Simulation summary

* Ga₂AlP₃ (Imm2), (100) surface, slab thickness = 7.7 Å: PBEsol electron affinity 4.32 eV